Simulation summary

Q: What does LAK with a full core hole on r2SCAN geometries give for an O atom (of a hydroxyl; neighbours Ga at 1.93 Å (which has 4 O), Ga at 2.05 Å (5 O), In at 2.57 Å (5 O); H at 0.982 Å; 0.98 Å from the defect) at interstitial H (charge +1; as a hydroxyl; nearest metals Ga at 2.3 Å, Ga at 2.5 Å, In at 3.2 Å, Ga at 3.4 Å and In at 3.5 Å) in amorphous InGaZnO$_4$ quenched at 270 K/ps (remark: such values missed their lab check; a learned potential made the glass; includes a lasting rearrangement of the glass)?
A: The O K-edge NEXAFS onset shift referenced to the same atom without the defect is 1.77 eV and the defect-induced shift of the same atom's O K-edge absorption centroid is 0.79 eV.